{"compound": "tetragonal ordered Hg0.4Cd0.6S", "space_group": "I-4m2", "method": "r2SCAN+rVV10", "net magnetization [Bohr magnetons per atom]": 0.00}
{"compound": "Zr2N", "space_group": "I41/amd", "method": "GGA-PBEsol", "net magnetization [Bohr magnetons per atom]": 0.00}